Simulation summary

Crystal & Case & Method & Remark & ¹⁷O C_Q [MHz] & EFG tensor asymmetry \\
\hline
amorphous InGaZnO4 & O atom (bonded to 1 In, 1 Ga and 2 Zn; 3.07 Å from the defect) at an O vacancy (charge +2; the missing O was bonded to 3 In; nearest metals In at 2.1 Å, In at 2.2 Å, In at 2.2 Å, Zn at 3.0 Å and In at 3.2 Å) & r2SCAN & such values missed their lab check; a learned potential made the glass & -1.43 & 0.64 \\
a-InGaZnO (In:Ga:Zn = 2:1:1) & O atom (bonded to 3 In at 2.05 to 2.20 Å), defect-free, melt-quenched sample 1 & r2SCAN & such values missed their lab check; a learned potential made the glass; the sign means little, as η is near 1 & -3.93 & 0.94 \\